Computed values

With r2SCAN, we obtain for Sr4Pd3Si in Pmm2 an electronic DOS at the Fermi energy of 0.45 per eV per atom.